[DFT (LDA)] K3Ag3AsP [R3m]: mean electron effective mass = 0.22 m_e
[r2SCAN+rVV10] SnGeSi2O8 [Cmmm, no. 65]: mean electron effective mass = 0.33 m_e
[PBEsol+D3] SiC3N4 [Pm, no. 6]: mean electron effective mass = 0.73 m_e
[mBJ] AgLiCdSiS4 [I-4]: mean electron effective mass = 0.34 m_e
[MGGAC] LiBaInSb2 [I-4m2, no. 119] (remark: doubtful): mean electron effective mass = 0.28 m_e
[GFN1-xTB (tight binding)] B4PAs2Sb [R3m, no. 160]: mean electron effective mass = 0.36 m_e
[DFT (PBEsol)] LiCd2InTe3Se [Cm, no. 8]: mean electron effective mass = 0.12 m_e
[DFT (PBEsol)] Sr2CaSe3 [P-3m1, no. 164]: mean electron effective mass = 0.37 m_e